* Np2Rb3S7 (space group #65): r2SCAN+rVV10 ωp 1.28 eV, root-mean-square Fermi velocity 3.50 ×10⁵ m/s, product of resistivity and mean free path 114 ×10⁻¹⁶ Ω m², smallest intraband plasma frequency 0.06 eV, maximum Drude plasma frequency 2.02 eV, ρ × λ (best axis) 46.2 ×10⁻¹⁶ Ω m²
* GaFeGd3S7 (space group #173): r2SCAN meta-GGA formation energy -1.7 eV atom⁻¹
* Mg4Pt2Au3 (space group C2/m): r2SCAN meta-GGA average interband contribution to Im(ε) in the 800–2500 nm range 37
* InPd2La2 (space group #65): r2SCAN meta-GGA hyperbolic bandwidth 0.00 eV, average interband contribution to Im(ε) in the 800–2500 nm range 29